Calculated properties

amorphous InGa$_{3}$Zn$_{2}$O$_{8}$ capped with amorphous Al$_{2}$O$_{3}$, O atom (bonded to 1 Al at 1.81 Å, 1 Ga at 1.89 Å and 1 Zn at 1.95 Å; 3.0 Å from the defect's centre; 0.2 Å into the amorphous InGa3Zn2O8 from the interface) at interstitial H (charge +1; 0.7 Å into the amorphous InGa3Zn2O8 from the interface) in a stack | PBEsol ΔSCF on HSE06 geometries (remark: atoms' shifts narrowly missed their lab check; one small model of the interface; includes a wider rearrangement of the stack) | oxygen 1s binding energy minus its average over the interior of the amorphous InGa$_{3}$Zn$_{2}$O$_{8}$ lacking the defect 0.91 eV | O 1s ΔBE (initial-state part, ref. mean BE inside a-InGa$_{3}$Zn$_{2}$O$_{8}$ without the defect) 0.48 eV | final-state contribution to the O 1s core-level shift relative to the mean line inside defect-free amorphous InGa$_{3}$Zn$_{2}$O$_{8}$ 0.43 eV
adsorption layer of CHC on the molybdenum/nitrogen-terminated (001) facet of beta-phase Mo$_{2}$N, surface cell area 1.08 nm² | r2SCAN+rVV10//rev-vdW-DF2 (remark: not checked against measurements) | ΔE$_{f}$ per adsorbate at 9.3 nm^-2 vs. CH$_{4}$(g) and H$_{2}$(g), mean 3.32 eV